Calculated properties

We ran SCAN on a (001) film of TiSi2 (about 11 Å thick, with Hf for the outermost Ti) and found that its density of states within about 0.2 eV of the Fermi level is 0.437 states/eV per atom.
We ran DFT-PBE on a (10-10)-oriented surface of TaN (P-62m) (12.0 Å film) and found that its density of states within about 0.2 eV of the Fermi level is 0.335 states/eV per atom.